Calculated properties

[r²SCAN] ordered CdS0.5Se0.5 in No. 115: computed band-gap energy = 1.1 eV
[r²SCAN] α-quartz GeO2 in No. 154, (0001) facet, d_slab = 7.6 Å: mean NN distance = 1.753 Å, height difference between the highest and lowest nuclei in the film = 5.539 Å, separation of the closest pair of atoms = 1.724 Å
[r²SCAN] V4GaS8 in No. 216, (001) facet, d_slab = 14.4 Å (remark: doubtful: it includes the strain energy of another functional's geometry): specific surface energy = 0.4 J m-2
[PBE] Sr2Pd2In in No. 15, substitutional silver on the palladium site, 25% Ag doping: DOS within ~0.4 eV of E_F = 0.529 states/eV per atom
[PBEsol+D3(BJ)] Sb2SeTe2 in No. 160, ultrathin sheet, 3L (remark: doubtful): electron affinity χ = 4.2 eV
[PBE] WMo2Ni2 in C2/m: ΔE_f = 0.1 eV atom⁻¹
[PBEsol] InAl3As4 in Amm2 (remark: doubtful: the result may have an error that comes from the set-up or the analysis): CBM effective mass = 0.15 m_0
[PBE] CdHgSSe in No. 156, (11-20) facet, d_slab = 4.3 Å: specific surface energy = 0.1 J m-2